Calculated properties

ordered Ge1.5Si1.5N4 [No. 159], Al incorporated on the Ge sublattice, substituted fraction x = 1/6 | r2SCAN meta-GGA (remark: doubtful: the moment doesn't fit the electron count, so bands are partly filled on this k-mesh) | calculated widest gap in the density of states around E_F 4.286 eV | calculated energy separation between the highest filled and lowest empty states 0.000 eV
ordered W0.75Mo0.25S0.25Te1.75 [No. 6] | PBE+rVV10L | mean density of states in a window of roughly ±0.4 eV centred on E_F 0.317 states/eV per atom